Simulation summary

formula & space group & functional & shear elastic modulus [GPa] & E-modulus [GPa] \\
\hline
Ca$_{3}$Zn$_{3}$Ga$_{2}$ & Cmcm, #63 & r2SCAN & 29 & 73 \\
Hg4ZnS5 & R3m & r2SCAN & 16 & 45 \\